Crystal & Method & Remark & Effective metal work function [eV] \\
\hline
crystalline Zr$_{3}$NbN$_{4}$/HfO$_{2}$, with 2 O/nm² at the interface & r2SCAN & a learned potential made the glass; this method failed its lab check & 4.081 \\
crystalline WZrN$_{2}$/HfO$_{2}$ & r2SCAN & a learned potential made the glass; this method failed its lab check & 4.406 \\
crystalline Cu3Ta on amorphous Al2O3 & r2SCAN & a learned potential made the glass; this method failed its lab check & 4.188 \\
crystalline Nb3TaC4 on amorphous ZrO2 with 2 O/nm² between them & r2SCAN & a learned potential made the glass; this method failed its lab check & 4.556 \\